Computed values

crystal  symmetry  system  theory  Eg(G0W0) − Eg(HSE06) [eV]
cotunnite-type SrH2  Pnma  start: HSE06  derived from G0W0 from HSE06  1.40
Rb3SeS2  P31m  start: HSE06  derived from G0W0 from HSE06  1.55